Computed values

Hf2SiGeO8 (space group #47)
functional: GGA-PBEsol
volume: 10.7 Å^3/atom

RuCoNi2 (space group #216)
functional: SevenNet-l3i5 (machine-learned potential)
min. optical phonon freq. at Γ (imag. as negative): 142.4 cm-1

CaGa2 (space group Imma)
functional: GGA-PBEsol
remark: doubtful
volume: 20.5 Å^3/atom

AuCuIn2Sn4 (space group #164), -1.6% biaxial strain in the (10-10) plane
functional: r²SCAN
mean density of states in a window of roughly ±0.2 eV centred on EF: 0.343 states/eV per atom
strain energy: 2.427 meV atom⁻¹
direction-averaged in-plane stress σip (positive for tension): -0.975 GPa

Al2SeS (space group #187)
functional: r²SCAN+rVV10
remark: without LO-TO splitting
highest Γ-point phonon frequency: 483 cm-1

Ba2H3NO6 (space group #189), on the lattice of Sr2H3NO6
functional: HSE
calculated band gap: 3.72 eV

wurtzite HgS
functional: rev-vdW-DF2
density: 7.307 g/cc
⟨dNN⟩: 2.578 Å
cell length a: 4.211 Å
c-axis length: 6.886 Å
shortest distance between mercury and a neighbouring atom: 2.578 Å
expt.: HgS (phase not stated): density 8.09 g/cm³

BiSbTe4 (space group C2/m)
functional: r²SCAN
volume: 33.0 Å^3/atom